Task: estimate the optB88-vdW result for arsenic at the phosphorus position (As$_{P}$) in tetragonal LaPd$_4$P$_2$ (P4$_2$/mnm, No. 136) (1 in 8).
Answer: density of states within about 0.4 eV of the Fermi level 0.619 states/eV per atom

Q: What does MACE-MPA-0 (machine-learned potential) give for tetragonal Ca$_6$ZnGa (I4/mmm, No. 139) (remark: without LO-TO splitting)?
A: The top optical phonon is 169 cm⁻¹.

Q: What does HSE06+D3(BJ) give for a 2D sheet of monoclinic HfTiSe$_2$Te$_2$ (Cm, No. 8) (3 layers)?
A: The calculated band gap is 0.00 eV.

Q: What does HSE03 give for orthorhombic SrCaZnP$_2$ (Cmc2$_1$, No. 36)?
A: The calculated band gap is 1.42 eV.